DFT results

r²SCAN on HSE06 geometries predicts that a complex of a B substitutional on C and a B substitutional on Si in 3C-silicon carbide (3C polytype, charge -1, spin 1/2, about C3v symmetry, nucleus: C with 4 Si at 1.88 to 1.92 Å, 3.15 Å from the atom with the most spin, mean of 3 alike) (remark: in a test radical the isotropic part was over 25% off the all-electron value) has an isotropic ¹³C hyperfine coupling a of 14.0 MHz and an axial ¹³C hyperfine coupling b (A∥ = a + 2b) of 3.31 MHz. PBEsol on HSE06 geometries predicts that a complex of a substitutional B dopant and a substitutional O dopant in diamond (carbon) (charge 0, spin 1/2, about Cs symmetry, nucleus: C with 4 C at 1.48 to 1.54 Å, 1.48 Å from the atom with the most spin, mean of 2 alike) has an isotropic ¹³C hyperfine coupling a of -20.6 MHz, an axial ¹³C hyperfine coupling b (A∥ = a + 2b) of 1.25 MHz and a net spin on the atom (in its Voronoi cell) of 0.005 electrons.